With DFT (r2SCAN), we obtain for Cd2Zn3Te5 in I-4m2 (on the lattice of Mg2Zn3Te5) an average nearest-neighbor distance ⟨d_NN⟩ of 2.680 Å and an average Cd-site bond length (4 nearest neighbors) of 2.802 Å.
With r2SCAN+rVV10, we obtain for Hf2SnS3Se3 in R3, No. 146 (in the unit cell of Hf2TiS3Se3) an average nearest-neighbor distance ⟨d_NN⟩ of 2.560 Å and an average Sn-site bond length (6 nearest neighbors) of 2.624 Å.
Calculations on the Ti-V compound TiV in Cmmm, No. 65 (in the unit cell of TiNb) with DFT (PBEsol) yield an average nearest-neighbor distance ⟨d_NN⟩ of 2.767 Å and an average V-site bond length (8 nearest neighbors) of 2.792 Å.
With DFT (r2SCAN), we obtain for manganese nitride (Mn6N) in P-31m, No. 162 (+1.6% biaxial (0001) strain at constant perpendicular cell length) an average nearest-neighbor distance ⟨d_NN⟩ of 1.870 Å, a shortest N–neighbor distance in the first coordination shell of 1.870 Å and a longest N–neighbour distance in the first coordination sphere of 1.870 Å.
Calculations on BSi2P in I-42d, No. 122 (+2.4% [100] uniaxial strain, lateral dimensions fixed) with DFT (r2SCAN) yield an average nearest-neighbor distance ⟨d_NN⟩ of 2.100 Å, a shortest Si–neighbor distance in the first coordination shell of 2.030 Å and a longest Si–neighbour distance in the first coordination sphere of 2.031 Å.
Calculations on the Ti-Ga-Al compound TiGaAl2 in I4/mmm, No. 139 (in the unit cell of ZrGaAl2) with DFT (r2SCAN) yield an average nearest-neighbor distance ⟨d_NN⟩ of 2.766 Å and an average Ti-site bond length (12 nearest neighbors) of 2.925 Å.
With DFT (r2SCAN), we obtain for Al5P4Sb in Imm2, No. 44 (in the unit cell of Ga5P4Sb) an average nearest-neighbor distance ⟨d_NN⟩ of 2.387 Å and an average Al-site bond length (4 nearest neighbors) of 2.421 Å.
Calculations on the Rh-Cu-Sn compound Rh2CuSn in P4/mmm, No. 123 with DFT (r2SCAN) yield an average nearest-neighbor distance ⟨d_NN⟩ of 2.671 Å, a cell parameter a of 4.294 Å, a c-axis lattice parameter of 3.178 Å and an average Rh-site bond length (12 nearest neighbors) of 2.793 Å.